DFT results

1. gaseous Mo(OMe)3, name: trimethoxomolybdenum: B2GP-PLYP-D3(BJ)//ωB97X-D3(BJ) (remark: not checked against measurements; spin-contaminated; an electronic state is unsure) vertical first electron affinity 0.02 eV
2. gaseous ReO3Br, name: bromotrioxorhenium: ωB97M-V//ωB97X-D3(BJ) (remark: not checked against measurements; unsure, as CCSD(T) disagrees) vertical first electron affinity 1.75 eV, anion vertical electron detachment energy (VEDE) 2.78 eV
3. gaseous RhI3, name: rhodium triiodide: B2GP-PLYP-D3(BJ)//ωB97X-D3(BJ) (remark: not checked against measurements; a ground state's spin is unsure; probably a little low, as the bonds to iodine come out too short) vertical first electron affinity 2.45 eV
4. gaseous CoH2Cl, name: chlorodihydridocobalt: B2GP-PLYP-D3(BJ)//ωB97X-D3(BJ) (remark: not checked against measurements; a ground state's spin is unsure; a species has a lower, rearranged form; spin-contaminated) vertical first electron affinity 1.50 eV
5. gaseous FeCp(SiH3)(CO), name: carbonyl(cyclopentadienyl)(silyl)iron: B2GP-PLYP-D3(BJ)//ωB97X-D3(BJ) (remark: not checked against measurements; spin-contaminated) vertical first electron affinity 0.66 eV, adiabatic electron affinity (AEA) 1.20 eV, anion vertical electron detachment energy (VEDE) 1.29 eV
6. gaseous MoO(Me-amd), name: (N,N'-dimethylacetamidinato)oxomolybdenum: ωB97M-V//ωB97X-D3(BJ) (remark: not checked against measurements; spin-contaminated) vertical first electron affinity 0.21 eV
7. gaseous VO2Br, name: bromodioxovanadium: ωB97M-V//ωB97X-D3(BJ) (remark: not checked against measurements; unsure, as CCSD(T) disagrees) vertical first electron affinity 2.86 eV, adiabatic electron affinity (AEA) 3.25 eV
8. gaseous ReI5, name: rhenium pentaiodide: r2SCAN-D4//ωB97X-D3(BJ) (remark: not checked against measurements; probably a little low, as the bonds to iodine come out too short) vertical first electron affinity 2.96 eV
9. gaseous Rh(CO)3(NO), name: tricarbonyl(nitrosyl)rhodium: ωB97M-V//ωB97X-D3(BJ) (remark: not checked against measurements) vertical first electron affinity 0.59 eV
10. gaseous HfH(NMe2), name: (dimethylamido)hydridohafnium: B2GP-PLYP-D3(BJ)//ωB97X-D3(BJ) (remark: not checked against measurements; the spin-orbit correction may lower a closed shell slightly too much; spin-contaminated) vertical first electron affinity -0.01 eV, adiabatic electron affinity (AEA) 0.07 eV
11. gaseous MnCp, name: (cyclopentadienyl)manganese: ωB97M-V//ωB97X-D3(BJ) (remark: not checked against measurements) vertical first electron affinity 0.60 eV, adiabatic electron affinity (AEA) 0.77 eV, anion vertical electron detachment energy (VEDE) 1.37 eV
12. gaseous ZrCl, name: zirconium monochloride: B2GP-PLYP-D3(BJ)//ωB97X-D3(BJ) (remark: not checked against measurements; a ground state's spin is unsure; spin-contaminated) vertical first electron affinity 1.03 eV, adiabatic electron affinity (AEA) 1.08 eV
13. gaseous Ni(EtCp), name: (ethylcyclopentadienyl)nickel: B2GP-PLYP-D3(BJ)//ωB97X-D3(BJ) (remark: not checked against measurements) vertical first electron affinity 0.64 eV
14. gaseous Ru(allyl)I(CO), name: (allyl)(carbonyl)iodoruthenium: r2SCAN-D4//ωB97X-D3(BJ) (remark: not checked against measurements; probably a little low, as the bonds to iodine come out too short) vertical first electron affinity 0.92 eV, anion vertical electron detachment energy (VEDE) 2.80 eV
15. gaseous IrCl(OH), name: chloro(hydroxo)iridium: CCSD(T)//ωB97X-D3(BJ) (remark: not checked against measurements) vertical first electron affinity 2.38 eV, adiabatic electron affinity (AEA) 2.58 eV, anion vertical electron detachment energy (VEDE) 2.69 eV
16. gaseous WO(NMe2), name: (dimethylamido)oxotungsten: B2GP-PLYP-D3(BJ)//ωB97X-D3(BJ) (remark: not checked against measurements) vertical first electron affinity 1.05 eV
17. gaseous IrBr, name: iridium monobromide: CCSD(T)//ωB97X-D3(BJ) (remark: not checked against measurements; includes a large, rough spin-orbit shift) vertical first electron affinity 1.87 eV
18. gaseous ScCl2I, name: dichloroiodoscandium: ωB97M-V//ωB97X-D3(BJ) (remark: not checked against measurements; probably a little low, as the bonds to iodine come out too short) vertical first electron affinity 1.79 eV, anion vertical electron detachment energy (VEDE) 2.33 eV
19. gaseous SeI3, name: selenium triiodide: B2GP-PLYP-D3(BJ)//ωB97X-D3(BJ) (remark: not checked against measurements; probably a little low, as the bonds to iodine come out too short) vertical first electron affinity 3.01 eV
20. gaseous CoI(CO)3, name: tricarbonyliodocobalt: B2GP-PLYP-D3(BJ)//ωB97X-D3(BJ) (remark: not checked against measurements; the double hybrid and the other functionals disagree; a ground state's spin is unsure; spin-contaminated; probably a little low, as the bonds to iodine come out too short) vertical first electron affinity 0.56 eV
21. gaseous MnO(OH)2, name: dihydroxooxomanganese: ωB97M-V//ωB97X-D3(BJ) (remark: not checked against measurements; the double hybrid and the other functionals disagree) vertical first electron affinity 1.45 eV
22. gaseous W(CO)4(N2), name: tetracarbonyl(dinitrogen)tungsten: ωB97M-V//ωB97X-D3(BJ) (remark: not checked against measurements) vertical first electron affinity 1.68 eV, adiabatic electron affinity (AEA) 1.87 eV, anion vertical electron detachment energy (VEDE) 2.04 eV
23. gaseous FeCp(NH2), name: amido(cyclopentadienyl)iron: B2GP-PLYP-D3(BJ)//ωB97X-D3(BJ) (remark: not checked against measurements; spin-contaminated; an electronic state is unsure) vertical first electron affinity -0.17 eV, adiabatic electron affinity (AEA) -0.01 eV, anion vertical electron detachment energy (VEDE) 0.10 eV
24. gaseous IrF5, name: iridium pentafluoride: PBE0-D3(BJ)//ωB97X-D3(BJ) (remark: not checked against measurements) vertical first electron affinity 4.33 eV, adiabatic electron affinity (AEA) 4.74 eV, anion vertical electron detachment energy (VEDE) 5.05 eV
25. gaseous HfBr, name: hafnium monobromide: ωB97M-V//ωB97X-D3(BJ) (remark: not checked against measurements) vertical first electron affinity 0.44 eV, adiabatic electron affinity (AEA) 0.55 eV, anion vertical electron detachment energy (VEDE) 0.66 eV
26. gaseous LaI2(OH), name: hydroxodiiodolanthanum: CCSD(T)//ωB97X-D3(BJ) (remark: not checked against measurements; probably a little low, as the bonds to iodine come out too short) vertical first electron affinity 1.19 eV, anion vertical electron detachment energy (VEDE) 1.34 eV
27. gaseous [AlF3]2, name: aluminium trifluoride dimer: r2SCAN-D4//ωB97X-D3(BJ) (remark: not checked against measurements) vertical first electron affinity 0.17 eV, AEA (anion rearranges) 1.29 eV, VDE of the rearranged anion 4.13 eV
28. gaseous Co(CO), name: carbonylcobalt: r2SCAN-D4//ωB97X-D3(BJ) (remark: not checked against measurements) vertical first electron affinity 0.94 eV, adiabatic electron affinity (AEA) 1.00 eV, anion vertical electron detachment energy (VEDE) 1.00 eV
29. gaseous IrS3, name: iridium trisulfide: r2SCAN-D4//ωB97X-D3(BJ) (remark: not checked against measurements) vertical first electron affinity 3.05 eV, adiabatic electron affinity (AEA) 3.16 eV, anion vertical electron detachment energy (VEDE) 3.21 eV
30. gaseous Si(SiH3)Cl, name: chloro(silyl)silicon: ωB97M-V//ωB97X-D3(BJ) (remark: not checked against measurements) vertical first electron affinity 1.32 eV, adiabatic electron affinity (AEA) 1.56 eV, anion vertical electron detachment energy (VEDE) 1.74 eV
31. gaseous GeClI2, name: chlorodiiodogermyl radical: PBE0-D3(BJ)//ωB97X-D3(BJ) (remark: not checked against measurements; probably a little low, as the bonds to iodine come out too short) vertical first electron affinity 2.90 eV, anion vertical electron detachment energy (VEDE) 3.99 eV
32. gaseous NHF, name: fluorohydridonitrogen: CCSD(T)//ωB97X-D3(BJ) (remark: not checked against measurements) vertical first electron affinity 0.47 eV, adiabatic EA with the anion optimized to a complex of weakly interacting fragments 1.30 eV, anion VDE (anion is a weakly bound complex of fragments) 4.20 eV